Calculated properties

Crystal; Symmetry; Method; Result
monoclinic calcium uranium oxide (Ca4U2O9); Cc; r²SCAN, at 300 K with vibrations; volume at 300 K with vibrations by r2SCAN 14.96 Å³ per atom
rhombohedral PH3S; R3m; r²SCAN+D4; formation energy -0.13 eV/atom